Computed values

GdSeF (space group #129) / r2SCAN / θ_D from elastic constants: 323.1 K
NbW2Au3 (space group #123) / PBEsol+DMFT / highest long-lived on-site d-electron moment in the paramagnetic (PM) phase: 0.131 μ_B / maximum instantaneous local moment of a d shell: 1.754 μ_B / quasiparticle mass renormalization: 1.034
Sc3RuAg2 (space group #123), uniaxial strain ∥ [001]: -1% / HSE06 (remark: without LO-TO splitting) / highest phonon wavenumber at q = 0 (without LO–TO splitting): 311 cm⁻¹
TaPt2Ni (space group I4/mmm) / HSE06 (remark: doubtful: it includes the strain energy of another functional's geometry) / enthalpy of formation: -0.77 eV atom⁻¹
BaWAs3 (space group #12) / PET-OMAD-S (machine-learned potential) / V/N: 28.0 Å3/atom
Sc2NiP (space group Amm2) / r2SCAN+rVV10 / V/N: 16.6 Å3/atom
MoCo5 (space group #189) / PBEsol / wavenumber of the lowest-lying optical phonon at the Brillouin zone centre (negative if imaginary): 177.2 cm⁻¹
ordered ZnS0.25Se0.75 (space group #121), uniaxial strain ∥ [001]: -1% / PET-MAD-S 1.6+D3(BJ) (machine-learned potential) / V/N: 21.5 Å3/atom
RbBeBr3 (space group Cmc21) / PBEsol / average high-frequency dielectric constant: 2.943 / directionally averaged long-wavelength refractive index: 1.716
RbK2ScCl6 (space group #148) / HSE06 / calculated band-gap energy: 5.82 eV
V2S5 (space group C2/c) / r2SCAN (remark: without LO-TO splitting) / highest phonon wavenumber at q = 0 (without LO–TO splitting): 462 cm⁻¹
ZrNbW2N4 (space group #25) / r2SCAN / λ_ep: 0.342 / electronic mean free path ℓ at 300 K: 6.496 nm
FeRh2In (space group #123), at 9 GPa / r2SCAN / a: 3.049 angstrom / length of lattice vector c: 6.159 angstrom / crystallographic density D_x: 10.92 g/cm^3 / nearest-neighbor distance averaged over all atoms: 2.613 angstrom / shortest center-to-vertex distance in the In coordination polyhedron: 2.726 angstrom / maximum distance from In to its first-shell neighbors: 3.079 angstrom
Rb3Au2I (space group #71) / MS1 / V/N: 48.0 Å3/atom
glaserite-type K3LuV2O8 / DD-r2SCANH / calculated band-gap energy: 6.61 eV
ScCu2O4 (space group I41/a) / r2SCAN / V/N: 9.9 Å3/atom
ZrHfTiO (space group #71) / HSEsol / V/N: 15.6 Å3/atom
ordered Hf0.5Ti0.5Se2 (space group #10), at 1 GPa / r2SCAN+D3(BJ)+SOC / electronic DOS in a window of about ±0.2 eV centered on the Fermi energy: 0.143 states/eV per atom
NbVO5 (space group P4/nmm), at 6 GPa / HSE06 / calculated band-gap energy: 3.17 eV
LiYSe2 (space group R-3m) / r2SCAN / V/N: 23.1 Å3/atom
Pb2Cd2SeSTe2 (space group #6) / r2SCAN+rVV10 / directional harmonic mean hole mass ⟨1/m_h*⟩⁻¹: 0.472 m_e
Mg6S5Se (space group #164) / HSE06 / enthalpy of formation: -1.55 eV atom⁻¹
BaMgAu2Zn (space group #119) / HSE06 / enthalpy of formation: -0.54 eV atom⁻¹
TaNbW2C3 (space group #160) / r2SCAN+SOC / electronic DOS in a window of about ±0.2 eV centered on the Fermi energy: 0.428 states/eV per atom
Y3GaAlN5 (space group #107) / PBEsol / wavenumber of the lowest-lying optical phonon at the Brillouin zone centre (negative if imaginary): -257.5 cm⁻¹
CaSn2Sb (space group #123) / HSE06 / enthalpy of formation: -0.36 eV atom⁻¹
KCdSbCl6 (space group #149), (0001) in-plane biaxial strain of -3% / r2SCAN / E_strain: 5.770 meV/atom / direction-averaged in-plane stress σ_ip (positive for tension): -0.974 GPa
Mg3Y3ZnSi2 (space group #189) / PBEsol / intrinsic resistivity at 300 K: 63.9 micro-ohm cm
FeRhCoSi (space group #216), uniaxial strain ∥ [001]: -2% / r2SCAN+SOC / electronic DOS in a window of about ±0.2 eV centered on the Fermi energy: 0.656 states/eV per atom / max. atomic spin moment m_s: 3.207 μ_B / maximum absolute m_orb over all atomic sites: 0.061 μ_B
hafnium monosulfide (space group #109), ε_biax = -3% in the (001) plane, all other strains zero / BEEF-vdW / E_strain: 40.06 meV/atom / direction-averaged in-plane stress σ_ip (positive for tension): -13.11 GPa
BaCdCO3F2 (space group #176) / TASK (remark: doubtful) / directional harmonic mean hole mass ⟨1/m_h*⟩⁻¹: 2.414 m_e
Ta2WRh (space group Fm-3m) / vdW-DF-cx / V/N: 16.2 Å3/atom